Mg2TeS [P-4m2] by MS2 (remark: doubtful: it includes the strain energy of another functional's geometry) → MgTe–MgS mixing energy (F-43m endmembers as reference) 54.16 meV per atom